Relaxed structures from a DFT study of Zn on Ta's site at the 1/2⟨111⟩ 71° mixed dislocation in Ta (Im-3m)

They can include metastable forms and reference structures, such as a clean host or a free molecule. Learned potentials proposed many of the starting structures, and made any amorphous part.

The defect in the dipole's cell (Ta413Zn), relaxed in PBEsol with the first 225 atoms held:
414
Lattice="30.8487 0 -0.4737 1.2608 27.9065 0.4453 0 0 8.5265" pbc="T T T"
Ta 18.21 3.347 -0.18
Ta 26.488 3.178 -0.105
Ta 22.396 5.496 -0.124
Ta 30.56 5.538 -0.113
Ta 26.447 7.771 -0.126
Ta 18.468 7.927 -0.065
Ta 14.782 10.532 0.032
Ta 14.874 15.332 0.028
Ta 7.152 10.682 0.148
Ta 10.999 13.112 0.087
Ta 3.541 8.005 0.234
Ta 10.897 8.396 0.165
Ta 4.018 3.467 0.433
Ta 8.194 5.916 0.442
Ta 8.321 1.388 0.553
Ta 16.731 1.161 0.71
Ta 12.544 3.618 0.685
Ta 20.988 3.244 0.791
Ta 25.112 5.465 0.83
Ta 16.938 5.655 0.817
Ta 29.119 7.811 0.797
Ta 29.246 3.231 0.864
Ta 21.11 7.844 0.857
Ta 17.312 10.373 0.935
Ta 13.34 8.198 1.018
Ta 13.573 13.009 0.996
Ta 13.613 17.757 0.997
Ta 9.647 20.142 1.04
Ta 13.698 22.417 1.038
Ta 9.606 24.735 1.019
Ta 5.402 26.893 0.951
Ta 6.077 8.172 1.098
Ta 9.707 10.812 1.052
Ta 9.69 15.467 1.05
Ta 13.751 26.983 1.077
Ta 2.459 5.63 1.303
Ta 2.677 1.157 1.415
Ta 6.875 3.611 1.431
Ta 11.108 1.388 1.567
Ta 19.551 1.027 1.691
Ta 15.388 3.482 1.689
Ta 11.217 5.923 1.664
Ta 23.741 3.183 1.763
Ta 27.831 5.48 1.782
Ta 19.676 5.563 1.765
Ta 23.771 7.785 1.788
Ta 19.88 10.25 1.843
Ta 15.867 8.04 1.885
Ta 8.526 8.387 1.937
Ta 16.119 12.861 1.906
Ta 16.213 17.662 1.913
Ta 8.203 26.988 1.936
Ta 12.26 10.707 1.957
Ta 8.401 13.1 2.016
Ta 12.291 15.434 1.957
Ta 8.356 17.796 2.011
Ta 12.322 20.127 1.968
Ta 16.417 22.349 1.992
Ta 8.263 22.433 1.974
Ta 12.353 24.729 1.994
Ta 4.626 10.489 2.079
Ta 16.543 26.885 2.065
Ta 0.925 7.888 2.187
Ta 1.184 3.33 2.306
Ta 5.258 5.752 2.266
Ta 5.515 1.293 2.397
Ta 9.711 3.66 2.478
Ta 13.907 1.295 2.568
Ta 26.488 3.178 2.737
Ta 18.21 3.347 2.662
Ta 22.396 5.496 2.718
Ta 30.56 5.538 2.73
Ta 14.147 5.773 2.69
Ta 26.447 7.771 2.716
Ta 18.468 7.927 2.778
Ta 14.782 10.532 2.874
Ta 10.998 13.112 2.929
Ta 14.874 15.332 2.871
Ta 10.988 17.809 2.925
Ta 14.983 20.069 2.899
Ta 10.982 22.448 2.926
Ta 6.848 24.683 2.892
Ta 10.978 27.022 2.926
Ta 10.897 8.396 3.007
Ta 7.152 10.682 2.99
Ta 15.106 24.668 2.965
Ta 3.541 8.005 3.076
Ta 4.018 3.467 3.275
Ta 8.194 5.916 3.284
Ta 8.321 1.388 3.396
Ta 12.544 3.618 3.527
Ta 16.731 1.161 3.552
Ta 20.988 3.244 3.633
Ta 29.119 7.81 3.639
Ta 29.246 3.231 3.706
Ta 25.112 5.465 3.672
Ta 16.938 5.655 3.659
Ta 21.11 7.844 3.699
Ta 17.312 10.373 3.777
Ta 13.573 13.009 3.838
Ta 13.613 17.757 3.839
Ta 5.402 26.893 3.793
Ta 6.078 8.172 3.94
Ta 13.341 8.199 3.86
Ta 9.707 10.812 3.894
Ta 9.69 15.466 3.893
Ta 9.647 20.142 3.882
Ta 13.698 22.417 3.88
Ta 9.606 24.735 3.861
Ta 13.751 26.983 3.919
Ta 2.459 5.63 4.145
Ta 2.677 1.157 4.257
Ta 6.875 3.611 4.273
Ta 11.108 1.388 4.409
Ta 19.551 1.027 4.533
Ta 15.388 3.482 4.531
Ta 11.216 5.923 4.506
Ta 23.74 3.183 4.605
Ta 27.831 5.48 4.624
Ta 19.676 5.563 4.607
Ta 23.771 7.785 4.63
Ta 15.867 8.04 4.727
Ta 19.88 10.25 4.685
Ta 16.119 12.861 4.748
Ta 8.527 8.387 4.779
Ta 12.26 10.707 4.799
Ta 12.291 15.434 4.799
Ta 16.213 17.662 4.755
Ta 12.322 20.127 4.81
Ta 16.417 22.349 4.834
Ta 8.263 22.433 4.816
Ta 12.353 24.729 4.836
Ta 8.203 26.988 4.778
Ta 4.626 10.489 4.921
Ta 8.401 13.1 4.858
Ta 8.356 17.796 4.853
Ta 16.543 26.885 4.907
Ta 0.925 7.888 5.029
Ta 1.184 3.33 5.148
Ta 5.258 5.752 5.108
Ta 5.515 1.293 5.239
Ta 9.711 3.66 5.32
Ta 13.907 1.295 5.41
Ta 18.21 3.347 5.504
Ta 14.147 5.773 5.532
Ta 26.488 3.178 5.58
Ta 22.396 5.496 5.561
Ta 30.56 5.538 5.572
Ta 26.447 7.771 5.558
Ta 18.468 7.927 5.62
Ta 14.782 10.532 5.716
Ta 14.874 15.332 5.713
Ta 14.984 20.069 5.741
Ta 6.848 24.683 5.734
Ta 10.897 8.396 5.849
Ta 7.152 10.682 5.833
Ta 10.999 13.113 5.771
Ta 10.988 17.809 5.767
Ta 10.982 22.448 5.768
Ta 15.106 24.668 5.807
Ta 10.978 27.022 5.768
Ta 3.541 8.005 5.918
Ta 4.018 3.467 6.117
Ta 8.194 5.916 6.127
Ta 8.321 1.388 6.238
Ta 16.731 1.161 6.394
Ta 12.544 3.618 6.369
Ta 20.988 3.244 6.476
Ta 29.246 3.231 6.548
Ta 25.112 5.465 6.514
Ta 16.938 5.655 6.501
Ta 21.11 7.843 6.541
Ta 29.119 7.811 6.482
Ta 17.312 10.373 6.619
Ta 5.402 26.893 6.635
Ta 13.341 8.198 6.702
Ta 9.707 10.812 6.736
Ta 13.573 13.009 6.68
Ta 9.69 15.467 6.735
Ta 13.613 17.757 6.681
Ta 9.647 20.142 6.724
Ta 13.698 22.417 6.722
Ta 9.606 24.735 6.703
Ta 6.077 8.172 6.782
Ta 13.751 26.983 6.761
Ta 2.459 5.63 6.987
Ta 2.677 1.157 7.099
Ta 6.875 3.611 7.115
Ta 11.108 1.388 7.251
Ta 11.217 5.923 7.347
Ta 19.551 1.027 7.376
Ta 23.741 3.183 7.447
Ta 15.388 3.482 7.373
Ta 19.676 5.563 7.45
Ta 27.831 5.48 7.467
Ta 23.771 7.785 7.473
Ta 19.88 10.25 7.527
Ta 15.867 8.04 7.57
Ta 8.527 8.387 7.621
Ta 12.26 10.707 7.641
Ta 16.119 12.861 7.591
Ta 12.291 15.434 7.642
Ta 16.213 17.662 7.598
Ta 8.203 26.988 7.62
Ta 8.401 13.1 7.7
Ta 8.356 17.796 7.695
Ta 12.322 20.127 7.653
Ta 16.417 22.349 7.676
Ta 8.263 22.433 7.659
Ta 12.353 24.729 7.678
Ta 16.543 26.885 7.75
Ta 4.626 10.49 7.763
Ta 0.925 7.888 7.871
Ta 1.184 3.33 7.99
Ta 5.258 5.752 7.95
Ta 5.515 1.293 8.081
Ta 9.712 3.66 8.162
Ta 13.907 1.295 8.252
Ta 14.147 5.772 8.374
Ta 10.988 17.809 8.61
Ta 14.983 20.069 8.584
Ta 10.982 22.448 8.611
Ta 6.848 24.683 8.577
Ta 15.106 24.668 8.65
Ta 10.978 27.022 8.611
Ta 22.346 0.926 -0.167
Ta 30.351 10.194 -0.191
Ta 30.257 14.948 -0.2
Ta 22.479 10.159 -0.083
Ta 26.401 12.451 -0.137
Ta 22.528 14.921 -0.084
Ta 30.686 1.015 -0.036
Ta 18.663 12.718 -0.027
Ta 7.092 15.407 0.149
Ta 19.144 22.256 0.098
Ta 3.279 12.801 0.209
Ta 23.528 24.299 0.218
Ta 19.357 26.754 0.202
Ta 27.827 21.946 0.43
Ta 27.771 26.508 0.354
Ta 25.289 19.553 0.7
Ta 25.118 0.885 0.825
Ta 25.102 10.106 0.831
Ta 28.999 12.506 0.768
Ta 25.089 14.797 0.827
Ta 28.952 17.224 0.77
Ta 21.219 12.589 0.884
Ta 17.437 15.202 0.94
Ta 21.336 17.397 0.883
Ta 17.628 19.981 0.983
Ta 5.535 22.377 1.029
Ta 1.213 24.432 0.957
Ta 5.829 12.969 1.112
Ta 5.74 17.72 1.108
Ta 21.917 22.143 1.057
Ta 17.876 24.568 1.092
Ta 2.086 10.32 1.183
Ta 1.96 15.115 1.182
Ta 1.722 19.908 1.161
Ta 22.183 26.622 1.183
Ta 26.38 24.226 1.258
Ta 30.566 26.606 1.36
Ta 30.819 22.144 1.497
Ta 27.733 10.118 1.745
Ta 27.684 14.821 1.734
Ta 31.463 17.429 1.674
Ta 27.891 0.92 1.819
Ta 23.8 12.488 1.799
Ta 19.982 15.06 1.85
Ta 23.866 17.237 1.789
Ta 27.62 19.516 1.789
Ta 20.239 19.872 1.878
Ta 4.057 24.583 1.927
Ta 4.32 20.024 2.049
Ta 0.727 12.635 2.147
Ta 4.513 15.278 2.084
Ta 24.824 21.985 2.05
Ta 20.691 24.436 2.063
Ta 24.99 26.518 2.178
Ta 29.208 24.285 2.321
Ta 22.346 0.927 2.675
Ta 30.351 10.193 2.651
Ta 26.4 12.45 2.704
Ta 30.267 14.934 2.651
Ta 26.403 17.117 2.703
Ta 22.772 19.729 2.748
Ta 30.014 19.728 2.695
Ta 30.688 1.018 2.807
Ta 22.479 10.158 2.758
Ta 18.662 12.716 2.815
Ta 22.527 14.922 2.758
Ta 18.789 17.542 2.822
Ta 2.558 26.752 2.816
Ta 2.784 22.283 2.933
Ta 19.147 22.254 2.939
Ta 7.091 15.406 2.991
Ta 6.975 20.103 2.96
Ta 19.359 26.752 3.045
Ta 3.28 12.8 3.05
Ta 3.158 17.59 3.055
Ta 23.542 24.291 3.059
Ta 27.774 26.514 3.198
Ta 27.87 21.98 3.293
Ta 28.997 12.505 3.612
Ta 28.934 17.224 3.611
Ta 25.235 19.534 3.559
Ta 25.117 0.886 3.668
Ta 25.103 10.105 3.673
Ta 21.218 12.588 3.727
Ta 25.093 14.808 3.662
Ta 21.329 17.391 3.725
Ta 17.437 15.202 3.782
Ta 17.632 19.982 3.825
Ta 1.213 24.434 3.795
Ta 21.926 22.149 3.898
Ta 5.534 22.377 3.872
Ta 17.877 24.567 3.934
Ta 2.087 10.316 4.025
Ta 5.829 12.969 3.955
Ta 1.963 15.118 4.023
Ta 5.741 17.72 3.951
Ta 1.713 19.904 4.005
Ta 22.189 26.616 4.026
Ta 26.38 24.237 4.102
Ta 30.571 26.609 4.205
Ta 30.82 22.139 4.342
Ta 31.454 17.425 4.527
Ta 27.734 10.118 4.587
Ta 23.798 12.487 4.64
Ta 27.695 14.817 4.582
Ta 23.85 17.236 4.64
Ta 27.89 0.92 4.662
Ta 19.983 15.061 4.692
Ta 27.56 19.512 4.698
Ta 20.247 19.874 4.729
Ta 4.053 24.583 4.768
Ta 4.514 15.277 4.926
Ta 4.317 20.026 4.892
Ta 24.848 21.988 4.907
Ta 20.689 24.439 4.903
Ta 0.728 12.636 4.988
Ta 24.992 26.518 5.023
Ta 29.2 24.277 5.164
Ta 22.346 0.928 5.518
Ta 30.352 10.193 5.494
Ta 26.399 12.45 5.548
Ta 30.267 14.928 5.484
Ta 26.376 17.105 5.549
Ta 30.687 1.015 5.649
Ta 22.48 10.161 5.601
Ta 22.528 14.921 5.6
Ta 22.793 19.735 5.6
Ta 29.998 19.739 5.558
Ta 18.662 12.717 5.657
Ta 18.792 17.544 5.665
Ta 2.559 26.753 5.659
Ta 7.092 15.407 5.833
Ta 6.973 20.103 5.803
Ta 2.786 22.281 5.773
Ta 19.147 22.254 5.781
Ta 3.28 12.8 5.895
Ta 3.153 17.595 5.894
Ta 23.534 24.298 5.898
Ta 19.357 26.755 5.886
Ta 27.771 26.512 6.042
Ta 27.864 21.938 6.152
Ta 28.941 17.222 6.449
Ta 25.286 19.576 6.445
Ta 25.117 0.884 6.51
Ta 25.104 10.107 6.516
Ta 28.997 12.507 6.453
Ta 25.096 14.814 6.514
Ta 21.219 12.59 6.568
Ta 17.437 15.202 6.624
Ta 21.334 17.397 6.569
Ta 1.212 24.433 6.637
Ta 17.627 19.981 6.666
Ta 21.908 22.148 6.737
Ta 5.534 22.377 6.713
Ta 5.828 12.97 6.796
Ta 5.738 17.719 6.792
Ta 1.697 19.908 6.849
Ta 17.877 24.568 6.776
Ta 2.086 10.318 6.867
Ta 1.963 15.115 6.866
Ta 26.376 24.219 6.932
Ta 22.184 26.622 6.866
Ta 30.564 26.601 7.047
Ta 30.82 22.141 7.184
Ta 27.734 10.119 7.429
Ta 27.686 14.81 7.423
Ta 31.458 17.432 7.366
Ta 27.89 0.917 7.504
Ta 23.799 12.489 7.48
Ta 19.982 15.061 7.533
Ta 23.868 17.246 7.478
Zn 27.639 19.429 7.507
Ta 20.238 19.877 7.567
Ta 4.053 24.582 7.611
Ta 4.325 20.027 7.729
Ta 24.763 22.025 7.741
Ta 20.688 24.439 7.746
Ta 0.727 12.638 7.834
Ta 4.514 15.278 7.768
Ta 24.991 26.516 7.862
Ta 29.186 24.26 8.009
Ta 26.405 17.113 8.39
Ta 22.803 19.733 8.436
Ta 30.031 19.743 8.375
Ta 18.793 17.543 8.507
Ta 2.558 26.751 8.5
Ta 6.977 20.103 8.646
Ta 2.793 22.285 8.617
Ta 3.159 17.592 8.735

The defect in the dipole's cell (Ta413Zn), relaxed in PBEsol with the first 225 atoms held:
414
Lattice="30.8487 0 -0.4737 1.2608 27.9065 0.4453 0 0 8.5265" pbc="T T T"
Ta 30.353 10.195 -0.191
Ta 22.396 5.496 -0.124
Ta 30.56 5.538 -0.113
Ta 26.447 7.771 -0.126
Ta 18.468 7.927 -0.065
Ta 22.48 10.155 -0.084
Ta 14.782 10.532 0.032
Ta 14.874 15.332 0.028
Ta 7.152 10.682 0.148
Ta 10.999 13.112 0.087
Ta 7.092 15.407 0.147
Ta 3.541 8.005 0.234
Ta 10.897 8.396 0.165
Ta 3.28 12.8 0.208
Ta 4.018 3.467 0.433
Ta 8.194 5.916 0.442
Ta 8.321 1.388 0.553
Ta 12.544 3.618 0.685
Ta 25.112 5.465 0.83
Ta 16.938 5.655 0.817
Ta 29.119 7.811 0.797
Ta 25.105 10.104 0.831
Ta 21.11 7.844 0.857
Ta 17.312 10.373 0.935
Ta 13.34 8.198 1.018
Ta 13.573 13.009 0.996
Ta 13.613 17.757 0.997
Ta 9.647 20.142 1.04
Ta 5.534 22.376 1.026
Ta 9.606 24.735 1.019
Ta 5.402 26.893 0.951
Ta 6.077 8.172 1.098
Ta 9.707 10.812 1.052
Ta 5.829 12.969 1.112
Ta 9.69 15.467 1.05
Ta 5.74 17.719 1.105
Ta 13.751 26.983 1.077
Ta 2.086 10.318 1.183
Ta 2.459 5.63 1.303
Ta 2.677 1.157 1.415
Ta 6.875 3.611 1.431
Ta 11.108 1.388 1.567
Ta 15.388 3.482 1.689
Ta 11.217 5.923 1.664
Ta 27.736 10.117 1.745
Ta 27.831 5.48 1.782
Ta 19.676 5.563 1.765
Ta 23.771 7.785 1.788
Ta 19.88 10.25 1.843
Ta 15.867 8.04 1.885
Ta 8.526 8.387 1.937
Ta 16.119 12.861 1.906
Ta 8.203 26.988 1.936
Ta 12.26 10.707 1.957
Ta 8.401 13.1 2.016
Ta 12.291 15.434 1.957
Ta 8.356 17.796 2.011
Ta 12.322 20.127 1.968
Ta 8.263 22.433 1.974
Ta 12.353 24.729 1.994
Ta 4.626 10.489 2.079
Ta 0.728 12.636 2.148
Ta 4.515 15.278 2.082
Ta 0.925 7.888 2.187
Ta 1.184 3.33 2.306
Ta 5.258 5.752 2.266
Ta 5.515 1.293 2.397
Ta 9.711 3.66 2.478
Ta 13.907 1.295 2.568
Ta 22.396 5.496 2.718
Ta 30.56 5.538 2.73
Ta 14.147 5.773 2.69
Ta 26.447 7.771 2.716
Ta 30.353 10.195 2.651
Ta 18.468 7.927 2.778
Ta 22.48 10.155 2.758
Ta 14.782 10.532 2.874
Ta 10.998 13.112 2.929
Ta 14.874 15.332 2.871
Ta 10.988 17.809 2.925
Ta 10.982 22.448 2.926
Ta 6.848 24.683 2.892
Ta 10.978 27.022 2.926
Ta 10.897 8.396 3.007
Ta 7.152 10.682 2.99
Ta 7.092 15.407 2.989
Ta 6.974 20.103 2.959
Ta 3.541 8.005 3.076
Ta 3.28 12.8 3.051
Ta 4.018 3.467 3.275
Ta 8.194 5.916 3.284
Ta 8.321 1.388 3.396
Ta 12.544 3.618 3.527
Ta 29.119 7.81 3.639
Ta 25.112 5.465 3.672
Ta 16.938 5.655 3.659
Ta 21.11 7.844 3.699
Ta 25.105 10.104 3.673
Ta 17.312 10.373 3.777
Ta 13.573 13.009 3.838
Ta 13.613 17.757 3.839
Ta 5.402 26.893 3.793
Ta 6.078 8.172 3.94
Ta 13.341 8.199 3.86
Ta 9.707 10.812 3.894
Ta 9.69 15.466 3.893
Ta 5.74 17.719 3.947
Ta 9.647 20.142 3.882
Ta 5.534 22.376 3.869
Ta 9.606 24.735 3.861
Ta 13.751 26.983 3.919
Ta 2.086 10.318 4.026
Ta 5.829 12.969 3.954
Ta 2.459 5.63 4.145
Ta 2.677 1.157 4.257
Ta 6.875 3.611 4.273
Ta 11.108 1.388 4.409
Ta 15.388 3.482 4.531
Ta 11.216 5.923 4.506
Ta 27.831 5.48 4.624
Ta 19.676 5.563 4.607
Ta 23.771 7.785 4.63
Ta 27.736 10.117 4.587
Ta 15.867 8.04 4.727
Ta 19.88 10.25 4.685
Ta 16.119 12.861 4.748
Ta 8.527 8.387 4.779
Ta 12.26 10.707 4.799
Ta 12.291 15.434 4.799
Ta 12.322 20.127 4.81
Ta 8.263 22.433 4.816
Ta 12.353 24.729 4.836
Ta 8.203 26.988 4.778
Ta 4.626 10.489 4.921
Ta 8.401 13.1 4.858
Ta 4.515 15.278 4.924
Ta 8.356 17.796 4.853
Ta 0.925 7.888 5.029
Ta 0.728 12.636 4.99
Ta 1.184 3.33 5.148
Ta 5.258 5.752 5.108
Ta 5.515 1.293 5.239
Ta 9.711 3.66 5.32
Ta 13.907 1.295 5.41
Ta 14.147 5.773 5.532
Ta 30.353 10.195 5.493
Ta 22.396 5.496 5.561
Ta 30.56 5.538 5.572
Ta 26.447 7.771 5.558
Ta 18.468 7.927 5.62
Ta 22.48 10.155 5.601
Ta 14.782 10.532 5.716
Ta 14.874 15.332 5.713
Ta 6.848 24.683 5.734
Ta 10.897 8.396 5.849
Ta 7.152 10.682 5.833
Ta 10.999 13.113 5.771
Ta 7.092 15.407 5.831
Ta 10.988 17.809 5.767
Ta 6.974 20.103 5.801
Ta 10.982 22.448 5.768
Ta 10.978 27.022 5.768
Ta 3.541 8.005 5.918
Ta 3.28 12.8 5.893
Ta 4.018 3.467 6.117
Ta 8.194 5.916 6.127
Ta 8.321 1.388 6.238
Ta 12.544 3.618 6.369
Ta 25.112 5.465 6.514
Ta 16.938 5.655 6.501
Ta 21.11 7.843 6.541
Ta 29.119 7.811 6.482
Ta 25.105 10.104 6.515
Ta 17.312 10.373 6.619
Ta 5.402 26.893 6.635
Ta 13.341 8.198 6.702
Ta 9.707 10.812 6.736
Ta 13.573 13.009 6.68
Ta 9.69 15.467 6.735
Ta 13.613 17.757 6.681
Ta 9.647 20.142 6.724
Ta 5.534 22.376 6.711
Ta 9.606 24.735 6.703
Ta 6.077 8.172 6.782
Ta 5.829 12.969 6.796
Ta 5.74 17.719 6.789
Ta 13.751 26.983 6.761
Ta 2.086 10.318 6.868
Ta 2.459 5.63 6.987
Ta 2.677 1.157 7.099
Ta 6.875 3.611 7.115
Ta 11.108 1.388 7.251
Ta 11.217 5.923 7.347
Ta 15.388 3.482 7.373
Ta 19.676 5.563 7.45
Ta 27.736 10.117 7.43
Ta 27.831 5.48 7.467
Ta 23.771 7.785 7.473
Ta 19.88 10.25 7.527
Ta 15.867 8.04 7.57
Ta 8.527 8.387 7.621
Ta 12.26 10.707 7.641
Ta 16.119 12.861 7.591
Ta 12.291 15.434 7.642
Ta 8.203 26.988 7.62
Ta 8.401 13.1 7.7
Ta 8.356 17.796 7.695
Ta 12.322 20.127 7.653
Ta 8.263 22.433 7.659
Ta 12.353 24.729 7.678
Ta 4.626 10.49 7.763
Ta 0.728 12.636 7.832
Ta 4.515 15.278 7.767
Ta 0.925 7.888 7.871
Ta 1.184 3.33 7.99
Ta 5.258 5.752 7.95
Ta 5.515 1.293 8.081
Ta 9.712 3.66 8.162
Ta 13.907 1.295 8.252
Ta 14.147 5.772 8.374
Ta 10.988 17.809 8.61
Ta 6.974 20.103 8.643
Ta 10.982 22.448 8.611
Ta 6.848 24.683 8.577
Ta 10.978 27.022 8.611
Ta 22.344 0.931 -0.157
Ta 18.209 3.347 -0.177
Ta 30.259 14.943 -0.199
Ta 26.487 3.175 -0.105
Ta 26.4 12.455 -0.136
Ta 22.526 14.912 -0.09
Ta 30.689 1.019 -0.036
Ta 18.661 12.71 -0.027
Ta 19.156 22.251 0.097
Ta 19.362 26.748 0.208
Ta 23.53 24.339 0.277
Ta 27.763 26.508 0.359
Ta 27.965 21.994 0.482
Ta 16.73 1.162 0.713
Ta 25.114 0.886 0.834
Ta 20.988 3.245 0.793
Ta 28.998 12.508 0.768
Ta 25.095 14.818 0.826
Ta 28.939 17.229 0.763
Ta 25.19 19.578 0.767
Ta 29.244 3.228 0.864
Ta 21.221 12.581 0.884
Ta 17.432 15.195 0.939
Ta 21.31 17.377 0.877
Ta 17.622 19.983 0.976
Ta 13.698 22.417 1.038
Ta 1.231 24.449 0.954
Ta 1.702 19.906 1.146
Ta 21.935 22.142 1.081
Ta 17.886 24.562 1.098
Ta 1.962 15.114 1.178
Ta 22.176 26.626 1.206
Ta 26.388 24.251 1.288
Ta 30.575 26.617 1.36
Ta 30.853 22.158 1.492
Ta 19.554 1.028 1.698
Ta 27.687 14.819 1.742
Ta 31.464 17.424 1.676
Ta 27.89 0.923 1.822
Ta 23.741 3.182 1.766
Ta 23.803 12.485 1.796
Ta 19.977 15.049 1.847
Ta 23.838 17.23 1.781
Ta 27.551 19.524 1.806
Ta 16.213 17.66 1.912
Ta 20.225 19.866 1.865
Ta 4.062 24.584 1.925
Ta 4.319 20.024 2.042
Ta 16.416 22.349 1.991
Ta 20.705 24.434 2.077
Ta 16.544 26.884 2.068
Ta 24.884 22.03 2.152
Ta 24.986 26.517 2.196
Ta 29.217 24.293 2.323
Ta 30.259 14.945 2.643
Ta 22.349 0.927 2.687
Ta 26.488 3.178 2.738
Ta 18.209 3.347 2.665
Ta 26.402 12.452 2.707
Ta 26.384 17.121 2.713
Ta 22.757 19.715 2.71
Ta 30.004 19.742 2.651
Ta 30.691 1.021 2.807
Ta 18.661 12.712 2.815
Ta 22.525 14.907 2.75
Ta 18.779 17.534 2.815
Ta 2.566 26.756 2.816
Ta 14.983 20.069 2.899
Ta 2.79 22.283 2.926
Ta 19.156 22.251 2.944
Ta 3.156 17.594 3.045
Ta 15.107 24.667 2.967
Ta 23.543 24.29 3.101
Ta 19.359 26.749 3.052
Ta 27.78 26.528 3.213
Ta 27.872 21.992 3.316
Ta 16.731 1.16 3.555
Ta 20.989 3.243 3.637
Ta 28.998 12.508 3.61
Ta 28.936 17.229 3.608
Ta 25.192 19.557 3.61
Ta 25.113 0.884 3.676
Ta 29.245 3.23 3.708
Ta 21.222 12.578 3.725
Ta 25.096 14.815 3.671
Ta 21.312 17.369 3.718
Ta 17.432 15.196 3.781
Ta 17.624 19.98 3.818
Ta 1.229 24.445 3.794
Ta 21.957 22.116 3.915
Ta 13.697 22.416 3.88
Ta 17.891 24.56 3.943
Ta 1.961 15.114 4.021
Ta 1.699 19.908 3.988
Ta 22.182 26.622 4.039
Ta 26.381 24.235 4.13
Ta 30.578 26.616 4.204
Ta 30.839 22.16 4.328
Ta 19.553 1.022 4.541
Ta 31.462 17.426 4.517
Ta 23.741 3.18 4.608
Ta 23.804 12.484 4.639
Ta 27.687 14.821 4.585
Ta 23.84 17.207 4.625
Ta 27.885 0.921 4.663
Ta 19.976 15.041 4.687
Ta 27.555 19.524 4.674
Ta 20.216 19.863 4.708
Ta 16.212 17.659 4.754
Ta 16.417 22.348 4.833
Ta 4.062 24.584 4.767
Ta 4.318 20.024 4.883
Ta 20.717 24.414 4.928
Ta 16.546 26.883 4.91
Ta 24.835 22.022 4.95
Ta 24.991 26.505 5.048
Ta 29.217 24.301 5.172
Ta 22.347 0.922 5.529
Ta 18.212 3.345 5.507
Ta 26.402 12.452 5.549
Ta 30.259 14.942 5.486
Ta 22.736 19.655 5.54
Ta 30.013 19.743 5.492
Ta 30.69 1.021 5.648
Ta 26.488 3.177 5.581
Ta 22.524 14.907 5.595
Ta 26.374 17.135 5.559
Ta 18.662 12.711 5.657
Ta 18.777 17.531 5.657
Ta 14.981 20.068 5.741
Ta 2.567 26.757 5.658
Ta 19.148 22.247 5.781
Ta 2.789 22.282 5.768
Ta 15.107 24.667 5.809
Ta 3.156 17.594 5.886
Ta 23.551 24.295 5.947
Ta 19.366 26.745 5.895
Ta 27.776 26.525 6.047
Ta 27.962 21.991 6.153
Ta 16.733 1.159 6.397
Ta 28.937 17.227 6.445
Ta 25.116 0.888 6.519
Ta 20.99 3.242 6.479
Ta 29.245 3.231 6.548
Ta 28.998 12.508 6.453
Ta 25.095 14.816 6.513
Ta 25.171 19.628 6.479
Ta 21.222 12.58 6.568
Ta 17.432 15.197 6.623
Ta 21.308 17.363 6.569
Ta 1.231 24.446 6.638
Ta 17.62 19.981 6.66
Ta 21.94 22.107 6.739
Ta 13.697 22.416 6.722
Ta 1.706 19.906 6.832
Ta 17.887 24.562 6.783
Ta 1.962 15.114 6.863
Ta 22.193 26.6 6.89
Ta 26.38 24.234 6.961
Ta 30.579 26.616 7.047
Ta 30.845 22.16 7.175
Ta 19.552 1.026 7.378
Ta 23.741 3.18 7.45
Ta 27.685 14.823 7.426
Ta 31.466 17.425 7.36
Ta 27.888 0.919 7.509
Ta 23.803 12.484 7.481
Ta 19.976 15.045 7.532
Ta 23.835 17.239 7.467
Ta 27.575 19.497 7.491
Ta 16.211 17.66 7.596
Ta 20.215 19.86 7.552
Ta 4.062 24.584 7.609
Ta 4.319 20.024 7.725
Ta 16.418 22.349 7.678
Zn 24.789 22.064 7.844
Ta 20.714 24.417 7.767
Ta 16.544 26.884 7.751
Ta 24.99 26.505 7.882
Ta 29.217 24.294 8.006
Ta 30.008 19.747 8.337
Ta 26.376 17.135 8.398
Ta 22.743 19.724 8.388
Ta 18.777 17.534 8.501
Ta 2.569 26.758 8.5
Ta 14.983 20.069 8.583
Ta 2.79 22.283 8.609
Ta 3.157 17.594 8.729
Ta 15.107 24.668 8.651
